formula; space group; system; method; remark; result
La3Mg4Sb5O21; P1; (0 1 0) facet; r²SCAN; -; surface energy γ 1.32 J/m^2
Zr8CoNi5Pd3Pb8; R3m; -; GGA-PBEsol; -; "modulus of rigidity 57 GPa; E 149 GPa"
LiInAlSi2N5; P21; -; HSE06; -; formation energy -1.00 eV per atom
Cu3Co3Se8; R-3m; double counting: fixed, bands: pbesol, kelvin: 600; PBEsol+DMFT at 600 K with a fixed double counting, paramagnetic; -; "gap in the paramagnetic DMFT spectral function 0.0 eV; DMFT mass enhancement 1/Z 1.10"
BaNb2Ni; Cmce; -; r²SCAN; the magnetic order is undecided; net magnetization 0.01 μB/atom
FeAsTe; P21212; -; derived from r²SCAN and from the RPA on formation and cohesion (on r²SCAN's orbitals); -; RPA formation energy minus that of the density functional -0.17 eV per atom
Ag4ZnS3; P1; -; r²SCAN+rVV10; -; V/N 20.0 A^3/atom
CoPd5CuGaS2; I-4m2; -; r²SCAN; -; V/N 14.7 A^3/atom
Pb3S; P4/nmm; spin polarisation off; r²SCAN+rVV10; -; V/N 28.8 A^3/atom
GaTiSbO6; Imm2; -; r²SCAN+rVV10; -; "mass density 5.85 g cm⁻³; decomposition energy (negative if stable) 1 meV atom⁻¹; atomisation energy per atom 5.47 eV per atom"
Zr(HPO4)F2; P2; -; r²SCAN+rVV10; -; net magnetization 0.00 μB/atom
SrInRuO5; P2_1/c; -; r²SCAN; -; V/N 13.4 A^3/atom
Sc2SnS4; C2/m; -; r²SCAN+rVV10; -; net magnetization 0.00 μB/atom
cesium selenide; Fm-3m; -; diffusion Monte Carlo on cohesion (with LDA's fixed nodes, against r²SCAN); -; diffusion Monte Carlo correction to the cohesive energy 0.15 eV per atom
YAg2O4; C2/c; -; r²SCAN; -; calculated band gap 0.48 eV
HfGeAs2; Pmmn; no spin; r²SCAN+rVV10; -; V/N 18.8 A^3/atom